Computed values

Dy6FeSb2 [P-62m, no. 189] by r2SCAN+rVV10 → Dy 5d orbital occupancy per atom 2.2, occupied Dy 5d band center relative to the Fermi level -1.72 eV, Fe 3d orbital occupancy per atom 6.7, occupied Fe 3d band center relative to the Fermi level -2.57 eV, Sb 5s orbital occupancy per atom 1.5, occupied Sb 5s band center relative to the Fermi level -9.84 eV
Rb2WO2F4 [C2/m, no. 12] by DFT-r2SCAN → F 2p orbital occupancy per atom 5.6, occupied F 2p band centre relative to the VBM -4.19 eV
Pt9AuGa2 [P4/mmm, no. 123] by DFT-r2SCAN → Ga 4p orbital occupancy per atom 2.1, occupied Ga 4p band center relative to the Fermi level -5.03 eV
RbCl4F [C2/c] by r2SCAN+rVV10 → Rb 4p orbital occupancy per atom 6.0, occupied Rb 4p band centre relative to the VBM -8.42 eV, Cl 3p orbital occupancy per atom 4.9, occupied Cl 3p band centre relative to the VBM -2.15 eV, F 2p orbital occupancy per atom 5.6, occupied F 2p band centre relative to the VBM -1.78 eV
CdSb4Se7 [P-3m1, no. 164] by r2SCAN+rVV10 → Cd 4d orbital occupancy per atom 10, occupied Cd 4d band centre relative to the VBM -8.79 eV, Sb 5s orbital occupancy per atom 1.9, occupied Sb 5s band centre relative to the VBM -8.71 eV, Sb 5p orbital occupancy per atom 2.5, Se 4p orbital occupancy per atom 4.5
RbEuPSe4 [P2_1/m, no. 11] by r2SCAN+rVV10 → Se 4p orbital occupancy per atom 4.6, occupied Se 4p band centre relative to the VBM -3.61 eV
Nb2Pd4Pt [C2/m] by DFT-r2SCAN → Nb 4d orbital occupancy per atom 4.0, occupied Nb 4d band center relative to the Fermi level -3.05 eV, Pd 4d orbital occupancy per atom 9.2, occupied Pd 4d band center relative to the Fermi level -3.58 eV, Pt 5d orbital occupancy per atom 8.9, occupied Pt 5d band center relative to the Fermi level -3.94 eV
Rh9Ir2Cu [P4/mmm, no. 123] by DFT-r2SCAN → Rh 4d orbital occupancy per atom 8.2, occupied Rh 4d band center relative to the Fermi level -3.12 eV, Ir 5d orbital occupancy per atom 7.8, occupied Ir 5d band center relative to the Fermi level -3.72 eV, Cu 3d orbital occupancy per atom 9.7, occupied Cu 3d band center relative to the Fermi level -2.72 eV
Bi12FeO20 [I222] by r2SCAN+U → Bi 6s orbital occupancy per atom 1.7, occupied Bi 6s band centre relative to the VBM -8.34 eV, Bi 6p orbital occupancy per atom 1.4, occupied Bi 6p band centre relative to the VBM -3.54 eV, Fe 3d orbital occupancy per atom 5.7, occupied Fe 3d band centre relative to the VBM -4.85 eV
Ta4MoS10 [Cm, no. 8] by r2SCAN+rVV10 → Ta 5d orbital occupancy per atom 3.8, Mo 4d orbital occupancy per atom 5.1, occupied Mo 4d band center relative to the Fermi level -2.93 eV, S 3p orbital occupancy per atom 4.4, occupied S 3p band center relative to the Fermi level -3.32 eV
Ta5W4Ir [P4/mmm, no. 123] by DFT-r2SCAN → Ta 5d orbital occupancy per atom 4.0, occupied Ta 5d band center relative to the Fermi level -2.56 eV, W 5d orbital occupancy per atom 5.0, occupied W 5d band center relative to the Fermi level -2.20 eV, Ir 5d orbital occupancy per atom 7.9, occupied Ir 5d band center relative to the Fermi level -3.89 eV
Ag4AuBi [Pmma, no. 51] by DFT-r2SCAN → Bi 6p orbital occupancy per atom 3.6, occupied Bi 6p band center relative to the Fermi level -3.04 eV
Na3La3SnS8 [R-3m, no. 166] by r2SCAN+rVV10 → S 3p orbital occupancy per atom 4.8, occupied S 3p band centre relative to the VBM -1.15 eV
Ti4NbRh3 [P4/mmm, no. 123] by DFT-r2SCAN → Ti 3d orbital occupancy per atom 2.8, occupied Ti 3d band center relative to the Fermi level -2.33 eV, Nb 4d orbital occupancy per atom 4.5, occupied Nb 4d band center relative to the Fermi level -1.74 eV, Rh 4d orbital occupancy per atom 8.3, occupied Rh 4d band center relative to the Fermi level -3.52 eV
Mg3In3Sn2 [Pmmm, no. 47] by DFT-r2SCAN → In 5s orbital occupancy per atom 1.5, occupied In 5s band center relative to the Fermi level -4.95 eV, In 5p orbital occupancy per atom 2.3, occupied In 5p band center relative to the Fermi level -3.51 eV, Sn 5s orbital occupancy per atom 1.6, occupied Sn 5s band center relative to the Fermi level -6.99 eV
Fe2Rh9Cu [P4/mmm, no. 123] by DFT-r2SCAN → Fe 3d orbital occupancy per atom 6.4, occupied Fe 3d band center relative to the Fermi level -3.66 eV, Rh 4d orbital occupancy per atom 8.3, occupied Rh 4d band center relative to the Fermi level -2.81 eV, Cu 3d orbital occupancy per atom 9.7, occupied Cu 3d band center relative to the Fermi level -2.71 eV
TaCoCuGa [F-43m, no. 216] by DFT-r2SCAN → Ga 4s orbital occupancy per atom 1.1, occupied Ga 4s band centre relative to the VBM -7.91 eV, Ga 4p orbital occupancy per atom 2.8, occupied Ga 4p band centre relative to the VBM -3.86 eV
ZrFe4Ga [F-43m, no. 216] by DFT-r2SCAN → Zr 4d orbital occupancy per atom 3.3, occupied Zr 4d band center relative to the Fermi level -2.37 eV, Fe 3d orbital occupancy per atom 6.8, occupied Fe 3d band center relative to the Fermi level -2.34 eV, Ga 4s orbital occupancy per atom 1.3, occupied Ga 4s band center relative to the Fermi level -7.14 eV
C10H13N3O6 [P1, no. 1] by r2SCAN+rVV10 → C 2p orbital occupancy per atom 2.5, occupied C 2p band centre relative to the VBM -5.35 eV, H 1s orbital occupancy per atom 0.6, occupied H 1s band centre relative to the VBM -6.62 eV, O 2p orbital occupancy per atom 4.7, occupied O 2p band centre relative to the VBM -3.12 eV
Tl2Pb2Ge2O7 [P-3m1, no. 164] by DFT-r2SCAN → Pb 6p orbital occupancy per atom 1.2, occupied Pb 6p band centre relative to the VBM -2.51 eV, Ge 4s orbital occupancy per atom 0.5, occupied Ge 4s band centre relative to the VBM -7.15 eV, Ge 4p orbital occupancy per atom 1.0, occupied Ge 4p band centre relative to the VBM -4.01 eV
Ti10FeAs5 [I422, no. 97] by DFT-r2SCAN → Ti 3d orbital occupancy per atom 3.0, occupied Ti 3d band center relative to the Fermi level -1.63 eV, Fe 3d orbital occupancy per atom 6.8, occupied Fe 3d band center relative to the Fermi level -2.25 eV, As 4s orbital occupancy per atom 1.5, occupied As 4s band center relative to the Fermi level -12.09 eV
ScCo3B2 [P6/mmm, no. 191] by DFT-r2SCAN → Sc 3d orbital occupancy per atom 1.9, occupied Sc 3d band center relative to the Fermi level -2.32 eV, Co 3d orbital occupancy per atom 7.8, occupied Co 3d band center relative to the Fermi level -2.28 eV, B 2p orbital occupancy per atom 2.7, occupied B 2p band center relative to the Fermi level -4.22 eV
Sr2Cu3ZnSb4 [P-4m2, no. 115] by DFT-r2SCAN → Sb 5p orbital occupancy per atom 4.2, occupied Sb 5p band center relative to the Fermi level -3.40 eV
Ba3AuAs [C2/m] by r2SCAN+rVV10 → As 4p orbital occupancy per atom 4.9, occupied As 4p band center relative to the Fermi level -2.06 eV